Formula & Symmetry & Case & Functional & Remark & Result \\
\hline
CsBH2F2 & P1 & - & rSCAN & doubtful: it includes the strain energy of another functional's geometry & E − E(Imm2 ordering) -22.44 meV atom⁻¹ \\
MgGa2HfO6 & R3 & +3% uniaxial strain along [0001], other dimensions held & DFT (PBEsol) & - & E_strain 7.256 meV atom⁻¹; applied uniaxial stress (σ > 0 for tension) 7.607 GPa \\
Ta2Mn3Al & P4/mmm & -1.2% biaxial strain in the (110) plane & DFT-LDA & - & average DOS within approximately ±0.2 eV of the Fermi level 0.977 states/eV per atom; spin polarisation near the Fermi level -66.32 %; maximum local spin moment 0.797 μ_B \\
CrAl3 & I4/mmm & - & PBEsol+DMFT & not the ground state & largest local d moment surviving at long times in the paramagnet 2.178 μ_B; max. d-shell μ_inst 2.781 μ_B \\
ZrPd6Ga & Amm2 & +1.5% biaxial strain in the (001) plane, other dimensions held & DFT (r2SCAN) & - & mean nearest-neighbour (NN) spacing 2.760 Å; shortest Pd–neighbor distance in the first coordination shell 2.665 Å; largest Pd–ligand distance in the first coordination shell 2.910 Å \\
Co3Ni2Si5 & C2/m & - & DFT (r2SCAN) & - & mean atomic volume 10.5 Å3/atom \\
Ir7Sn & Fm-3m & - & PET-OMat-S (machine-learned potential) & - & wavenumber of the lowest-lying optical phonon at the Brillouin zone centre (negative if imaginary) 85.56 cm^-1 \\
Ti3NbRu3Co & P4mm & - & hybrid DFT (HSE06) & - & average DOS within approximately ±0.2 eV of the Fermi level 0.231 states/eV per atom; spin polarisation near the Fermi level 13.30 %; maximum local spin moment 1.880 μ_B \\